Computed values

Sn3S4Se2 in R3, sheet, 2 layers by r2SCAN+D3(BJ) (remark: doubtful) -> electron affinity χ 5.04 eV
LaYSc2O6(010) surface in Pmn21, No. 31, 11.5 Å film by HSE06 -> calculated band gap 4.80 eV
SrAgBiSe3 in P21/m, No. 11, neutral bismuth-site vacancy, 24-atom cell, from the pure elements by GGA-PBEsol -> ΔE_f 3.26 eV
Ba2CaTaO6 in C2/m, No. 12, potassium atom occupying a calcium lattice site, 1 in 4 by optB88-vdW (remark: doubtful: it includes the strain energy of another functional's geometry) -> substitution energy E_sub 6.17 eV
NaBaNb2O6 in Cmmm, No. 65, neutral niobium self-interstitial, 30-atom cell by HISS+SOC -> N(E) within ~0.4 eV of E_F 0.202 states/eV per atom
2H-SiC in P63mc, Ir substituting for Si, 6.25% Ir by optB88-vdW (remark: doubtful: the moment doesn't fit the electron count, so bands are partly filled on this k-mesh) -> total spin magnetic moment of the cell 0.861 μ_B, largest atomic spin magnetic moment 0.314 μ_B
ordered Si0.5Sn0.5(110) surface in Pnnm, No. 58, 9.8 Å film, hydrogen-capped by GGA-PBEsol -> ionisation energy 4.73 eV
In3PSb2 in P-3m1, No. 164, neutral phosphorus on the antimony site, 24-atom cell, from the pure elements by HSE06 (remark: doubtful: it includes the strain energy of another functional's geometry) -> ΔE_f 0.11 eV
Zr2TiPd3GeSi2 in Imm2, No. 44 by GGA-PBEsol -> V/N 17.9 Å3/atom
CdZn2STe2(100) surface in I-4m2, No. 119, 6.3 Å film by PET-OMAD-S (machine-learned potential) -> γ_surf 0.31 J/m²
Zn2AlGa3Se4S4 in P222 by MS1 -> electron effective mass m* 0.22 m0
Zr3Ta5C8 in Cm, neutral O interstitial, 48-atom cell by rMS-RPBEl -> N(E) within ~0.4 eV of E_F 0.265 states/eV per atom
Y3Sc2SiTe5 in C2/m, No. 12 by GGA-PBEsol -> V/N 28.4 Å3/atom
Ti4Pd2Si3Ge in Amm2, No. 38 by r2SCAN+SOC -> E_f -0.77 eV/atom
Ru3CuAl8(010) surface in Immm, No. 71, 4.2 Å film by HSE06 -> N(E) within ~0.2 eV of E_F 0.126 states/eV per atom
MgCd2ZnS4 in R3m, (11-20) surface, 8.0 Å film by r2SCAN+SOC (remark: doubtful: it includes the strain energy of another functional's geometry) -> γ_surf 0.48 J/m²
W3MoS6Te2 in P3m1, No. 156, neutral sulfur-site vacancy (site 2 of 6), 36-atom cell, from the pure elements by GGA-PBEsol (remark: doubtful: it includes the strain energy of another functional's geometry) -> ΔE_f 3.79 eV
Co3Pt2Al(101) surface in P4/mmm, No. 123, 10.4 Å film by r2SCAN+rVV10 -> calculated band gap 0.00 eV
PdCuAl2 in P4/mmm, No. 123, neutral copper on the aluminum site, 32-atom cell by HSE06 -> N(E) within ~0.4 eV of E_F 0.181 states/eV per atom
TiPd2 in I4/mmm, (001) surface, 4.3 Å film by r2SCAN+SOC -> calculated band gap 0.00 eV
Cu3Pd3In2SnSb in Pm, No. 6 by OFR2 -> calculated band gap 0.00 eV
HfSi6C7 in Imm2, No. 44 by mBEEF (remark: doubtful: it includes the strain energy of another functional's geometry) -> E_f -0.26 eV/atom
Sr2SnO4 in Fddd, No. 70 by MACE-MPA-0 (machine-learned potential) -> V/N 18.1 Å3/atom
Rb2AuCl in R-3m, (10-10) surface, 8.1 Å film by r2SCAN+D3(BJ) -> electron affinity χ 2.01 eV
ordered Sc2S2.5Se0.5 in C2/m, No. 12 by GGA-PBEsol (remark: without LO-TO splitting) -> maximum zone-center phonon frequency (no LO-TO splitting) 348 1/cm
Sc3ZnAl3Si2(10-10) surface in P-62m, No. 189, 17.4 Å film by SG4 -> N(E) within ~0.2 eV of E_F 0.480 states/eV per atom
Cs2TiClBr5(100) surface in I4mm, No. 107, 14.9 Å film by HSE06 -> mean distance to the closest neighbouring atom 2.740 angstrom, height difference between the highest and lowest nuclei in the film 14.99 angstrom, closest atom–atom distance 2.318 angstrom
β-Mn-type Mo3Al2C, mercury atom occupying an aluminum lattice site, 1 in 8 by HSE06 -> substitution energy E_sub 1.04 eV
Y4AgIn(110) surface in P4/mmm, No. 123, 5.0 Å film by r²SCAN -> N(E) within ~0.2 eV of E_F 1.406 states/eV per atom
TiPd14Sn in P4/mmm, neutral Pd vacancy (site 2 of 5), 32-atom cell, from the pure elements by PET-OMat-S (machine-learned potential) -> ΔE_f 1.07 eV
Fe7GaN2 in Fm-3m, No. 225, neutral iron-site vacancy (12-fold site), 40-atom cell by HSE06 -> largest atomic spin magnetic moment 3.141 μ_B
Hf5CN4 in C2/m, No. 12 by BEEF-vdW -> N(E) within ~0.2 eV of E_F 0.275 states/eV per atom